compound & case & method & remark & energy above the average of the two neighbouring charge states (positive values indicate a form that is never stable) [eV] \\
\hline
am-InGaZnO$_4$ & O vacancy (charge +1; the missing O was bonded to 3 In and 1 Zn; nearest metals In at 2.1 Å, In at 2.3 Å, In at 2.4 Å, Zn at 2.4 Å and Zn at 3.0 Å) & hybrid DFT (HSE06) & not checked against measurements; a learned potential made the glass; it may ionize in a larger cell & 0.18 \\